compound  case  functional  remark  C_Q(⁶⁷Zn) [MHz]  ηQ
a-InGaZnO4 obtained at a quenching rate of 3 K ps⁻¹  Zn atom (bonded to 5 O; 3.76 Å from the defect) at an O vacancy holding one H (charge -1; as H on metal; the missing O was bonded to 2 Ga and 2 Zn; nearest metals Zn at 1.3 Å, Zn at 1.6 Å, Ga at 2.3 Å, In at 2.8 Å and Ga at 3.2 Å)  r²SCAN  such values missed their lab check; a learned potential made the glass; it may ionize in a larger cell; metals trap two of the electrons, and in HSE06 such forms are almost never as stable as charge +1  12.7  0.53